When Ba₂MgAu₆Si (11-20) (space group R-3m, No. 166) (13.5 Å slab) is calculated with SG4, the density of states within about 0.2 eV of the Fermi level is 0.363 states/eV per atom.

When Cd7HgS6Te2 (space group P3m1) is calculated with TM, the calculated gap between filled and empty levels is 0.000 eV.

We ran DFT-r2SCAN on BaSrPd₂Ga₂ (space group P-3m1, No. 164) and found that its density of states within about 0.4 eV of the Fermi level is 0.699 states/eV per atom.

We ran r2SCAN+SOC on YSc2PtGa3Ge2 (space group Amm2) and found that its density of states within about 0.2 eV of the Fermi level is 0.435 states/eV per atom.

We ran optB88-vdW on a neutral C interstitial in Nb₁₄WPt (space group Cmmm, No. 65) (periodic cell with 32 atoms) and found that its density of states within about 0.4 eV of the Fermi level is 0.920 states/eV per atom.

When NaLiZnSe₂ (010) (space group C2/m, No. 12) (4.0 Å slab) is calculated with DFT-HSE06, the calculated band gap is 3.3 eV.

We ran DFT-PBEsol on Cu₈As (110) (space group I4/mmm, No. 139) (10.8 Å slab) and found that its surface energy is 1.9 J/m².

We ran r2SCAN+SOC on Pd₄P (space group I4₁/a, No. 88) and found that its calculated band gap is 0.0 eV.